DFT results

formula & theory & remark & result \\
\hline
Ag(111) on MoO3(100) (molybdite structure) & r²SCAN+rVV10 with HSE06 band edges & - & n-type SBH 0.400 eV \\
Pt/InGaAs2 (001) contact & r²SCAN with HSE06 band edges & this method failed a lab check: a barrier's change between two contacts on one III–V crystal; this method failed a lab check: a barrier's change between two nitrides or other such compounds on Si or Ge & n-type SBH -0.0406 eV; p-type SBH 0.559 eV \\